DFT results

| Crystal | Symmetry | System | Method | Remark | Result | lab value |
|---|---|---|---|---|---|---|
| ordered GeSe₀.₅Te₀.₅ | Cm | +1.5% uniaxial strain along [010] | SevenNet-0 (machine-learned potential) | - | atomic volume 26.9 Å³/atom | - |
| RuB2 | Pmmn | -2.4% uniaxial strain along [100], other dimensions held | DFT-PBEsol | - | lowest ω_opt(Γ) (< 0 if imaginary) 145.1 1/cm | - |
| Sc₄In₃N₇ | C2/m | - | SevenNet-l3i5 (machine-learned potential) | - | G_Hill 100.4 GPa; modulus of elasticity (Hill average) 255.6 GPa; νH 0.272; polycrystalline P-wave velocity 7.288 km/s; vt (polycrystal) 4.077 km/s; θD from elastic constants 586.7 K | - |
| Bi₄O₄TeSe | Cmmm | +2% uniaxial strain along [010], other dimensions held | DFT-r2SCAN | - | average nearest-neighbor distance ⟨dNN⟩ 2.551 angstrom; shortest Te nearest-neighbour distance 3.402 angstrom; largest Te–ligand distance in the first coordination shell 3.948 angstrom | - |
| SnSi3O8 | C2 | - | DFT-PBEsol | - | ρ 2.962 g/cc; average nearest-neighbor distance ⟨dNN⟩ 1.651 angstrom; lattice parameter a 7.192 angstrom; b-axis lattice constant 7.150 angstrom; lattice constant c 7.216 angstrom; cell angle beta (conventional cell) 90.40 deg | - |
| Cu₂InAlO₄ | P3̄m1 | -1% biaxial strain in the (10-10) plane | PET-OMAD-S+D3(BJ) (machine-learned potential) | - | atomic volume 11.4 Å³/atom | - |
| ordered W₀.₅Mo₀.₅O₃ | Pmn2₁ | -1% biaxial strain in the (010) plane | rev-vdW-DF2 | - | atomic volume 12.7 Å³/atom | - |
| Ga₃Al₃NSb₅ | Pmm2 | - | DFT-r2SCAN | doubtful: it includes the strain energy of another functional's geometry | ΔHf -0.04 eV atom⁻¹ | - |
| Sc₂In₃Al₂N₇ | R3m | +1.5% uniaxial strain along [0001] | DFT-r2SCAN | - | lattice parameter a 3.147 angstrom; lattice constant c 54.79 angstrom; ρ 6.218 g/cc; average nearest-neighbor distance ⟨dNN⟩ 2.203 angstrom; shortest Al nearest-neighbour distance 2.129 angstrom; largest Al–ligand distance in the first coordination shell 2.145 angstrom | - |
| InGa₃Al₂N₆ | Pm | -1% uniaxial strain along [010] | DFT-PBEsol | - | atomic volume 11.6 Å³/atom | - |
| ordered Mg₀.₅Zn₀.₅O | Pmn2₁ | -1.6% uniaxial strain along [001] | DFT-PBE | without LO-TO splitting | highest Γ-point phonon frequency 603 1/cm | - |
| MgZn₂S₃ | Cc | - | DFT (LDA) | - | atomic volume 19.7 Å³/atom | - |
| FeSe | - | nanosheet, -0.8% biaxial strain in its plane | DFT-PBE | doubtful; without LO-TO splitting | highest Γ-point phonon frequency 334 1/cm | - |
| Zr₃WO₈ | P1 | - | CHGNet 0.3.0 (machine-learned potential) | - | G_Hill 45.54 GPa; modulus of elasticity (Hill average) 125.1 GPa; νH 0.373; polycrystalline P-wave velocity 5.845 km/s; vt (polycrystal) 2.626 km/s; θD from elastic constants 382.4 K | - |
| Au₂In₆Sn | P3̄m1 | - | DFT-PBEsol | - | lattice parameter a 4.668 angstrom; lattice constant c 24.14 angstrom; ρ 8.758 g/cc; average nearest-neighbor distance ⟨dNN⟩ 2.865 angstrom | - |
| w-AlN | - | -2.25% uniaxial strain along [11-20] | r2SCAN+D3(BJ) | - | calculated minimum direct band gap 4.934 eV | unstrained AlN (2H, P63mc): band gap = 6.2 eV (direct) |
| NdCd | Pm3̄m | - | SevenNet-l3i5 (machine-learned potential) | - | atomic volume 28.9 Å³/atom | - |
| K₂ZnH₂Br₂ | P4/mmm | - | MACE-MPA-0+D3(BJ) (machine-learned potential) | - | atomic volume 22.5 Å³/atom | - |
| W₂CrAlN₂ | P4mm | -1% biaxial strain in the (001) plane | DFT-PBEsol | - | atomic volume 11.1 Å³/atom | - |
| Mn6RuPdN2 | P4/mmm | - | DFT-PBE | doubtful | atomic volume 11.7 Å³/atom | - |
| YbMg₂SbBi | P3m1 | -1.5% uniaxial strain along [0001] | DFT-HSE06 | 4f levels left out | calculated VBM–CBM gap 1.05 eV | - |
| AlBP2 | Pm | -0.5% uniaxial strain along [001] | DFT-PBE | - | directionally averaged hole effective mass (harmonic mean) 0.363 m_e; strain energy 0.344 meV atom⁻¹; σ (uniaxial, tension positive) -1.213 GPa | - |
| BaCd₂S₃ | Cmmm | - | LAK | doubtful: it includes the strain energy of another functional's geometry | ΔHf -1.15 eV atom⁻¹ | - |
| Pd₅ZnSe | P4/mmm | on the lattice of Pd5CdSe | DFT-PBEsol | - | average nearest-neighbor distance ⟨dNN⟩ 2.612 angstrom; average distance from the Zn site to its 12 nearest neighbors 2.782 angstrom | - |